When a neutral V_La center (site 1 of 2) in La8Sn5Te (I-4) (supercell size: 28 atoms) is calculated with HISS, the density of states within about 0.4 eV of the Fermi energy is 0.455 states/eV per atom.

When Ti3SiO8 (Cm) is calculated with B3PW91, the computed largest energy gap near the Fermi level is 4.645 eV and the computed HOMO-LUMO energy gap ΔEHL is 4.645 eV.